First-principles data

PdTe2 [P-3m1], (10-10) surface, 14.0 Å film
functional: SevenNet-0 (machine-learned potential)
specific surface energy: 0.16 J m⁻²

ordered Ga0.6Al0.4As (100) surface [Imm2], 8.1 Å film
functional: LDA
remark: doubtful: it includes the strain energy of another functional's geometry
specific surface energy: 0.84 J m⁻²

Zn3S2Se (010) surface [Imm2], 5.8 Å film
functional: optB88-vdW
remark: doubtful: it includes the strain energy of another functional's geometry
specific surface energy: 0.66 J m⁻²

ordered Cd0.5Zn0.5O [P-4m2], V_Cd (q = 0), under -2.4% of biaxial strain in the (001) plane (on the ordered crystal's own axes), 32-atom cell
functional: PBE
remark: doubtful: the moment doesn't fit the electron count, so bands are partly filled on this k-mesh
net spin magnetisation per cell: 1.736 Bohr magnetons
largest on-site spin moment: 0.273 Bohr magnetons

CdO [Fm-3m], P substituting for O, 1 in 16
functional: LDA
remark: doubtful: the moment doesn't fit the electron count, so bands are partly filled on this k-mesh
net spin magnetisation per cell: 0.852 Bohr magnetons
largest on-site spin moment: 0.167 Bohr magnetons

α-gallium germanium telluride
functional: LDA
mean atomic volume: 27.0 Å³ per atom

CaCdF4 [R-3m], In substituting for Ca, 1 in 4
functional: PBE
ΔE_sub: 5.83 eV

ScIn3O6 [R3]
functional: PBEsol
average electron effective mass: 0.26 mₑ